Calculated properties

Q: What does N12 give for substitutional Mo on the W site in orthorhombic AlWO₄ (Cmmm, No. 65) (1 in every 4 substituted) (remark: doubtful: it includes the strain energy of another functional's geometry)?
A: The substitution energy is 0.32 eV.

Task: estimate the PET-OMat-S (machine-learned potential) result for substitutional Ga on the B site in AlB2-type scandium diboride (1 in every 16 substituted).
Answer: substitution energy 2.37 eV

Q: What does HSE06 give for N substituting for S (6-fold site) in Nb3S4 (P63/m) (1 in 16)?
A: The substitution energy is 1.82 eV.

Q: What does WC give for substitutional P on the Te site in tetragonal HgCdMg₂Te₄ (I4̄, No. 82) (1 in every 16 substituted) (remark: doubtful: it includes the strain energy of another functional's geometry)?
A: The substitution energy is 1.41 eV.